Calculated properties

| crystal | system | functional | remark | result |
|---|---|---|---|---|
| addition channel of the gas-phase MoOCl₄ + HCOOH reaction leading to Mo(HCOO)(OH)Cl₄ | - | PBE0-D3(BJ)//ωB97X-D3(BJ) | not checked against measurements; a species has a lower, rearranged form | ΔH of reaction at 298 K 77.0 kJ mol⁻¹ |
| the gas-phase silylation HfF4 + Si2Cl6 → Hf(SiCl3)F3 + SiCl3F | - | PW6B95-D3(BJ)//ωB97X-D3(BJ) | not checked against measurements; an atom bridges the metal and another atom in the product | ΔH of reaction at 298 K 69.8 kJ mol⁻¹ |
| gas-phase reaction Ni(allyl)Cp + SiH(CH₃)₃ → NiHCp + Si(CH₂CHCH₂)(CH₃)₃ | - | ωB97M-V//ωB97X-D3(BJ) | not checked against measurements | ΔH of reaction at 298 K 83.3 kJ mol⁻¹; free enthalpy of reaction ΔrG at 100 °C and 1 bar 64.6 kJ mol⁻¹; free enthalpy of reaction ΔrG at 200 °C and 1 bar 59.9 kJ mol⁻¹; free enthalpy of reaction ΔrG at 300 °C and 1 bar 55.3 kJ mol⁻¹; free enthalpy of reaction ΔrG at 400 °C and 1 bar 50.7 kJ mol⁻¹ |
| Ti(CH₃)Cl₃ + SiH(CH₃)₃ → TiH(CH₃)Cl₂ + SiCl(CH₃)₃ (gas-phase ligand exchange) | - | r²SCAN-D4//ωB97X-D3(BJ) | not checked against measurements | ΔH of reaction at 298 K 86.4 kJ mol⁻¹ |
| the gas-phase ligand exchange PtHF5 + SiH4 → PtH2F4 + SiH3F | - | r²SCAN-D4//ωB97X-D3(BJ) | not checked against measurements; a species has a lower, rearranged form; strong spin-orbit coupling is left out | ΔH of reaction at 298 K -472.4 kJ mol⁻¹ |
| gas-phase abstraction Ru(acac)2(CO)2 + CH3 → Ru(CH3C(O)CHC(CH2)O)(acac)(CO)2 + CH4 | acac: acetylacetonate | PBE0-D3(BJ)//ωB97X-D3(BJ) | the same calculation in ωB97M-V missed its lab check on transition metals' reaction enthalpies | ΔH of reaction at 298 K -45.9 kJ mol⁻¹ |
| gas-phase V(N(CH₃)₂)4 + CH₃ -> V(CH₃NCH₂)(N(CH₃)₂)3 + CH₄ | - | PBE0-D3(BJ)//ωB97X-D3(BJ) | the same calculation in ωB97M-V missed its lab check on transition metals' reaction enthalpies; a ground state's spin is unsure | ΔH of reaction at 298 K -87.7 kJ mol⁻¹ |
| the gas-phase protolysis TaHCp2(OH)2 + H2O → TaCp2(OH)3 + H2 | - | PW6B95-D3(BJ)//ωB97X-D3(BJ) | the same calculation in ωB97M-V missed its lab check on transition metals' reaction enthalpies | ΔH of reaction at 298 K -41.2 kJ mol⁻¹ |
| ligand exchange Ti(CH₃CH(CH₃)O)4 + BH₃ → TiH(CH₃CH(CH₃)O)3 + BH₂OCH(CH₃)₂ in the gas phase | - | ωB97M-V//ωB97X-D3(BJ) | not checked against measurements | ΔH of reaction at 298 K -12.2 kJ mol⁻¹; free enthalpy of reaction ΔrG at 100 °C and 1 bar -27.0 kJ mol⁻¹; free enthalpy of reaction ΔrG at 200 °C and 1 bar -31.6 kJ mol⁻¹; free enthalpy of reaction ΔrG at 300 °C and 1 bar -36.2 kJ mol⁻¹; free enthalpy of reaction ΔrG at 400 °C and 1 bar -40.9 kJ mol⁻¹ |
| gas-phase formation of Hf(CH₃O)(NH₂)₃ and CH₃OH from Hf(CH₃O)₂(NH₂)₂ and NH₃ by protonolysis | - | CCSD(T)//ωB97X-D3(BJ) | the same calculation in ωB97M-V missed its lab check on transition metals' reaction enthalpies | ΔH of reaction at 298 K 74.8 kJ mol⁻¹ |
| the gas-phase ligand exchange WOF4 + SiH(CH3)3 → WH(O)F3 + SiF(CH3)3 | - | PW6B95-D3(BJ)//ωB97X-D3(BJ) | not checked against measurements | ΔH of reaction at 298 K -20.7 kJ mol⁻¹ |
| gas-phase formation of Ta(CH₃O)₂(CH₃)₃ and HCl from Ta(CH₃O)(CH₃)₃Cl and CH₃OH by protonolysis | - | PW6B95-D3(BJ)//ωB97X-D3(BJ) | the same calculation in ωB97M-V missed its lab check on transition metals' reaction enthalpies | ΔH of reaction at 298 K 5.2 kJ mol⁻¹ |
| gas-phase protolysis Ti(CH3)2Cp2 + HCOOH → Ti(HCOO)(CH3)2Cp + CpH | - | r²SCAN-D4//ωB97X-D3(BJ) | the same calculation in ωB97M-V missed its lab check on transition metals' reaction enthalpies | ΔH of reaction at 298 K -11.9 kJ mol⁻¹ |
| the gas-phase protolysis SiBr(OH)3 + H2O → Si(OH)4 + HBr | - | PW6B95-D3(BJ)//ωB97X-D3(BJ) | - | ΔH of reaction at 298 K -21.7 kJ mol⁻¹ |
| Rh(CH₂CHCH₂)(CO)₂ + Ga(CH₃)₃ → Rh(CH₃)(CO)₂ + Ga(CH₂CHCH₂)(CH₃)₂ (gas-phase ligand exchange) | - | r²SCAN-D4//ωB97X-D3(BJ) | not checked against measurements | ΔH of reaction at 298 K 161.1 kJ mol⁻¹ |
| abstraction RhH(CO)₄(g) + CF₃(g) → Rh(CO)₄(g) + CHF₃(g) | - | CCSD(T)//ωB97X-D3(BJ) | the same calculation in ωB97M-V missed its lab check on transition metals' reaction enthalpies | ΔH of reaction at 298 K -154.1 kJ mol⁻¹ |